Computed values

Task: estimate the r2SCAN + T-matrix and Boltzmann transport result for a substitutional Br impurity at the C site in 4H-SiC (4H polytype, C(h) site, q = +3, no phonon-carrier scattering, defect concentration 1×10²⁰ cm⁻³, directionally averaged) (remark: this method missed its lab check on dopants that give free carriers).
Answer: lattice thermal conductivity κ$_{L}$ at 300 K in the mass-only approximation for defect scattering 191 W/m·K